Crystal & Symmetry & System & Method & Remark & Substitution energy [eV] \\
\hline
L10 VIr & P4/mmm & Mg substituting for V, 1 in 16 & PBEsol & - & 0.83 \\
Cd2HgS2Se & Imm2 & P substituting for Se, 1 in 5 & LDA & doubtful: it includes the strain energy of another functional's geometry & 1.69 \\
tetragonal perovskite PbTiO₃ & - & Sr at the Ti position (SrTi), 1 out of 8 & PBEsol & - & 5.40 \\
Sr₂AlNbO₆ & Fm3̄m, No. 225 & Zn at the Al position (ZnAl), 1 out of 4 & HSE06 & doubtful: it includes the strain energy of another functional's geometry & 7.30 \\
ZrSn₃S₆Se₂ & P3m1, No. 156 & As at the S position (AsS) (site 4 of 6), 1 out of 18 & LDA & doubtful: it includes the strain energy of another functional's geometry & 2.13 \\
Ag₆SnSb & P4/mmm, No. 123 & Ga at the Sn position (GaSn), 1 out of 4 & HSE06 & doubtful & 0.09 \\
ordered Mg₂.₅Zn₀.₅In & C2/m, No. 12 & Sn at the In position (SnIn), 1 out of 8 & PBEsol & - & -0.09 \\
face-centered cubic Au & - & substitutional As dopant (AsAu), 1 out of 27 & PET-OMat-S (machine-learned potential) & - & 0.64 \\
In₃AlAs₂Sb₂ & R3m, No. 160 & Ge at the In position (GeIn) (next to 1 As and 3 Sb), 1 out of 12 & LDA & doubtful: it includes the strain energy of another functional's geometry & 0.63 \\
FrCrN₂ & Fd3̄m, No. 227 & Mo at the Cr position (MoCr), 1 out of 8 & rMS-RPBEl & doubtful: it includes the strain energy of another functional's geometry & -0.51 \\
TiTaIr2 & P4/mmm & Mo substituting for Ta, 1 in 8 & r2SCAN+D3(BJ) & - & 0.82 \\
Hf₅Zr₂C₃N₄ & Cm, No. 8 & Bi at the Zr position (BiZr) (next to 3 C and 3 N), 1 out of 6 & PET-MAD-S 1.6 (machine-learned potential) & - & 6.87 \\
CuAl2-type Ta₂Ni & - & As at the Ni position (AsNi), 1 out of 8 & LDA & doubtful: it includes the strain energy of another functional's geometry & -0.96 \\
Ti₂Si₂MoC₅ & P3m1, No. 156 & Pt at the Ti position (PtTi) (site 1 of 2), 1 out of 8 & PBEsol & - & 1.99 \\
Ge₂Bi₂Te₅ & R3m, No. 160 & Sb at the Bi position (SbBi) (site 2 of 2), 1 out of 8 & rVV10 & - & 0.21 \\
LiNbO3-type ZnTiO₃ & R3c, No. 161 & vanadium at the Ti position, 1 out of 8 & r2SCAN & doubtful: the run may have ended in a false, metastable or unconverged electronic or spin state & 2.55 \\
MgNiO2 & Pmmm & Cl substituting for O (next to 4 Mg and 2 Ni), 1 in 24 & mBEEF & doubtful: it includes the strain energy of another functional's geometry & 5.30 \\
γ′-Ni3Al & Pm-3m & Au substituting for Ni, 1 in 24 & MACE-MPA-0 (machine-learned potential) & - & 0.43 \\
Cs2AgInCl6 & I4/mmm & Te substituting for Cl, 1 in 18 & PET-OMat-S (machine-learned potential) & - & 3.03 \\
Ge₂SnF₈ & C2/m, No. 12 & H at the F position (HF) (site 3 of 3), 1 out of 24 & SevenNet-0 (machine-learned potential) & doubtful: it includes the strain energy of another functional's geometry & 3.61 \\
Cs₂Sr₂AsBi & P4mm, No. 99 & Ge at the Bi position (GeBi), 1 out of 4 & r2SCAN & - & 2.13 \\
Ti₃Ni₄ & R3̄, No. 148 & Lu at the Ti position (LuTi), 1 out of 12 & SOGGA & doubtful: it includes the strain energy of another functional's geometry & 0.36 \\
Mg₃BN₃ & P4/mmm, No. 123 & Sr at the Mg position (SrMg) (4-fold site), 1 out of 12 & r2SCAN & - & 2.14 \\
RaBiO₂I & Cmcm, No. 63 & Te at the I position (TeI), 1 out of 8 & PBEsol & doubtful: the cell isn't fully relaxed & 2.52 \\
Nb5Si3 & P63/mcm & Na substituting for Nb (8-fold site), 1 in 20 & r2SCAN+rVV10 & - & 3.10 \\
FrAlGe & P4/nmm, No. 129 & Si at the Ge position (SiGe), 1 out of 8 & HSE06 & doubtful: it includes the strain energy of another functional's geometry & 0.36 \\
As₂O₃ & - & Si at the As position (SiAs) (site 2 of 2) in a sheet, 1 out of 8 & WC & doubtful: it includes the strain energy of another functional's geometry & -1.45 \\
YAg5 & F-43m & In substituting for Ag (6-fold site), 1 in 20 & r2SCAN+SOC & doubtful: it includes the strain energy of another functional's geometry & -0.39 \\
Sc₂Ru₃Sn & P3̄m1, No. 164 & Ag at the Ru position (AgRu) (next to 6 Sc and 2 Sn), 1 out of 18 & PBEsol & doubtful & 0.19 \\
Ti₂Te₃ & R3̄, No. 148 & As at the Te position (AsTe), 1 out of 18 & HSE06 & - & 0.08 \\
Mg3Cd2Zn3O8 & Cm & S substituting for O (site 4 of 8), 1 in 16 & HSE06 & doubtful: it includes the strain energy of another functional's geometry & 3.08 \\
Ca₂CuZn₄Si₃ & C222, No. 21 & Sn at the Si position (SnSi) (4-fold site), 1 out of 9 & r2SCAN & - & -0.11 \\